DFT results

crystal  case  theory  remark  result
otherwise H-covered Si(110)  band of the antisymmetric Ga-C stretch of CH3 bonded to Ga (one mode per cell) at the reacting site after the step Ga(CH3)3(g) → Ga(CH3)2* + CH3* (at two bonded surface atoms (bare Si and bare Si)), 1.3 nm² cell  rev-vdW-DF2  the product may have lower forms  ⟨d⟩ of the stretching bonds 1.982 angstrom
α-cristobalite SiO2(101) with 4.9 single silanols per nm²  band of the Si-O stretch of OH bonded to Si (mixed with the motion of the slab's own bonds; bend of OH bonded to Si; the higher in wavenumber of 2 such; 4 modes per cell) at the reacting site after the step Zn-O-H* + HfCl4 → Zn-O-HfCl3* + HCl (earlier: ZnMe2 binds at O-H and loses Me as CH4, then H2O replaces the grafted group's Me with OH, releasing CH4), 1.6 nm² cell  rev-vdW-DF2  the product may have lower forms  ⟨d⟩ of the stretching bonds 1.639 angstrom
β-Si3N4(0001) with 6.0 NH2 and 6.0 NH per nm²  band of the Si-N stretch of NH2 bonded to Si (mixed with the Si-N stretch of NH2 bonded to Hf and Si; 2 modes per cell) at the reacting site before the step N-HfCl2(NH2)* + NH3 → N-HfCl(NH2)2* + HCl (earlier: HfCl4 binds at N-H and loses Cl as HCl, then NH3 replaces the grafted group's Cl with NH2, releasing HCl), 1.5 nm² cell  r2SCAN+rVV10  -  ⟨d⟩ of the stretching bonds 1.738 angstrom; Cartesian IFC between the bonded atoms in the bond direction 18.5 eV/Å²
a-InGaZnO4 (6.9 OH/nm²)  band of the O-H stretch of hydrogen-bonded OH bonded to Ga and In (one mode per cell) at the reacting site before the step O-AlCl2* + H2O → O-AlCl(OH)* + HCl (earlier: AlCl3 monomer binds at O-H and loses Cl as HCl), 1.2 nm² cell  rev-vdW-DF2  one small patch, and a learned potential made the glass  ⟨d⟩ of the stretching bonds 0.997 angstrom